DFT results

1. (11-20) ordered Cd0.5Hg0.5Se surface in P3m1, 8.8 Å film: PBE ionization potential (IP) 5.66 eV